With PBEsol, we obtain for Ir2O2F3 in No. 15 a lowest optical phonon frequency at Γ (imaginary shown as negative) of 128.4 cm^-1. With PBEsol, we obtain for In8Co in No. 189 a lowest optical phonon frequency at Γ (imaginary shown as negative) of 51.71 cm^-1. With PBEsol, we obtain for Co8Au in I4/mmm a lowest optical phonon frequency at Γ (imaginary shown as negative) of 114.7 cm^-1. Calculations on cubic cesium silver iron chloride with MACE-MPA-0 (machine-learned potential) (remark: not the ground state) yield a lowest optical phonon frequency at Γ (imaginary shown as negative) of 51.88 cm^-1. With PBEsol, we obtain for RhSn4 in Ccce a lowest optical phonon frequency at Γ (imaginary shown as negative) of 53.18 cm^-1. With PET-OMAD-S (machine-learned potential), we obtain for Zn2Ir3 in No. 166 a lowest optical phonon frequency at Γ (imaginary shown as negative) of 48.27 cm^-1. Calculations on AgAu4Nb in No. 123 with MACE-MPA-0 (machine-learned potential) yield a lowest optical phonon frequency at Γ (imaginary shown as negative) of 37.44 cm^-1. With PET-MAD-S 1.6 (machine-learned potential), we obtain for RbCsBr2F2 in No. 107 a lowest optical phonon frequency at Γ (imaginary shown as negative) of 38.44 cm^-1. With PET-OMat-S (machine-learned potential), we obtain for Ni2SeTe2 in No. 2 a lowest optical phonon frequency at Γ (imaginary shown as negative) of 41.41 cm^-1. With PBEsol, we obtain for Mo2CrCN2 in No. 187 a lowest optical phonon frequency at Γ (imaginary shown as negative) of 181.6 cm^-1. With EAM (force field), we obtain for Ti2MoAl3 in Cmmm a lowest optical phonon frequency at Γ (imaginary shown as negative) of 121.3 cm^-1. Calculations on WAgCu in I4mm with SevenNet-l3i5 (machine-learned potential) yield a lowest optical phonon frequency at Γ (imaginary shown as negative) of 100.6 cm^-1. Calculations on Al4NiCo2 in No. 160 with SevenNet-l3i5 (machine-learned potential) yield a lowest optical phonon frequency at Γ (imaginary shown as negative) of 65.12 cm^-1. With PBEsol, we obtain for SnCoRuMn in No. 216 a lowest optical phonon frequency at Γ (imaginary shown as negative) of 190.0 cm^-1. Calculations on MoNi2Al in P4/mmm with PBEsol yield a lowest optical phonon frequency at Γ (imaginary shown as negative) of 165.3 cm^-1. With PET-OMat-S (machine-learned potential), we obtain for PtCoZr4 in No. 124 a lowest optical phonon frequency at Γ (imaginary shown as negative) of 85.21 cm^-1. Calculations on MoSiC2 in R3m with PBEsol yield a lowest optical phonon frequency at Γ (imaginary shown as negative) of 134.2 cm^-1. Calculations on CrGeO4 in No. 109 with PET-OMat-S (machine-learned potential) yield a lowest optical phonon frequency at Γ (imaginary shown as negative) of 142.7 cm^-1. With SevenNet-l3i5 (machine-learned potential), we obtain for Ga4CoCa in No. 51 a lowest optical phonon frequency at Γ (imaginary shown as negative) of 55.29 cm^-1. Calculations on WMoS2Se2 in C2/m with SevenNet-l3i5+D3(BJ) (machine-learned potential) yield a lowest optical phonon frequency at Γ (imaginary shown as negative) of 26.88 cm^-1. Calculations on In5As3Sb2 in No. 12 with PBEsol yield a lowest optical phonon frequency at Γ (imaginary shown as negative) of 35.77 cm^-1. Calculations on Ru6Ta5Zr in No. 10 with PET-MAD-S 1.6 (machine-learned potential) yield a lowest optical phonon frequency at Γ (imaginary shown as negative) of 65.52 cm^-1. Calculations on VHf2N3 in No. 164 with SevenNet-l3i5 (machine-learned potential) yield a lowest optical phonon frequency at Γ (imaginary shown as negative) of -56.73 cm^-1. With PET-OMat-S (machine-learned potential), we obtain for Cu4BaP2 in No. 12 a lowest optical phonon frequency at Γ (imaginary shown as negative) of 67.10 cm^-1. Calculations on CuI2Br in No. 11 with PBEsol yield a lowest optical phonon frequency at Γ (imaginary shown as negative) of 24.71 cm^-1. With PET-OMat-S (machine-learned potential), we obtain for Zn2Sr3Ba in No. 99 a lowest optical phonon frequency at Γ (imaginary shown as negative) of 29.68 cm^-1. Calculations on NiPtCo4Fe4 in No. 38 with PET-OMat-S (machine-learned potential) yield a lowest optical phonon frequency at Γ (imaginary shown as negative) of 90.28 cm^-1. Calculations on Ta2Hf3Se10 in No. 12 with rVV10 yield a lowest optical phonon frequency at Γ (imaginary shown as negative) of 32.73 cm^-1. Calculations on Ag5Sc4Mg in No. 123 with PBEsol yield a lowest optical phonon frequency at Γ (imaginary shown as negative) of 48.71 cm^-1. Calculations on Ni5Fe2 in No. 15 with MACE-MPA-0 (machine-learned potential) yield a lowest optical phonon frequency at Γ (imaginary shown as negative) of 133.7 cm^-1. With PBEsol, we obtain for AlNi4Fe in No. 12 a lowest optical phonon frequency at Γ (imaginary shown as negative) of 129.6 cm^-1. With PBEsol, we obtain for BaTa2O6 (barium metatantalate) in No. 12 a lowest optical phonon frequency at Γ (imaginary shown as negative) of 79.24 cm^-1.